First-principles data

According to r²SCAN, Co10AlB3 (Fm-3m, #225) has a log moment slope with log volume of 1.09 and a hydrostatic bulk modulus of 226 GPa. According to r²SCAN, Nb14WGe (Cmmm, #65) has a states at the Fermi level of 1.01 per eV per atom. According to r²SCAN, Dy2B4O9 (P-1) has a distance to the next valence band of 0.09 eV. According to r²SCAN, CaScZn2 (P4/mmm, #123) has a volume of 21 Å³/atom. At the r²SCAN level, Ba2Zn3In5 (P-4m2, #115) shows an absorption of a small sphere in water (400 to 700 nm) of 14 μm²/μm³ and an absorption of a small sphere in water (700 to 1350 nm) of 5.8 μm²/μm³. According to r2SCAN+rVV10, AuGaTe2 (Pna21, #33) has a volume of 30 Å³/atom. According to r²SCAN, LiRa4Bi3O12 (Im-3m, #229) has an electron density of states mass of 0.30 m_e, an effective density of conduction states at 300 K of 4.2e+18 per cm³, a distance to the next conduction band of 3.47 eV, a hole mass of 3.2 m_e, a hole density of states mass of 9.4 m_e and an effective density of valence states at 300 K of 7.2e+20 per cm³. At the r²SCAN level, SrAg2Sn2 (I4/mmm) shows a states at the Fermi level per eV per atom of its element (Sr 4d) of 0.28, a states at the Fermi level per eV per atom of its element (Ag 4d) of 0.066, a states at the Fermi level per eV per atom of its element (Sn 5s) of 0.043 and a states at the Fermi level per eV per atom of its element (Sn 5p) of 0.46.